Simulation summary

bare (010) surface of NiSi (space group Pnma, b < a and b < c), surface Ni atom (bonded to 6 Si, and to Hf of the adsorbate; 1.3 Å below the adsorbate-free surface's top heavy atom; one of 2 alike) beside reacted HfI4 (split into HfI2 (on Ni and Si), I (on Ni) and I (on Si)), at a coverage of 0.89/nm² / PBEsol ΔSCF on r2SCAN+rVV10 geometries (remark: its lab check passed, but had no case like this; the thin slab distorts; the surface is metastable, as it has a lower form; other products may be lower) / ΔE$_B$(Ni 2p3/2) relative to the substrate line: -0.52 eV